Calculated properties

| compound | space group | method | remark | energy relative to the composition-weighted average of SnSi2CGe2 and PbSi2CGe2 in their P3m1 forms [meV atom⁻¹] |
|---|---|---|---|---|
| SnPbSi4C2Ge4 | Cm | GAM | doubtful: it includes the strain energy of another functional's geometry | -1.989 |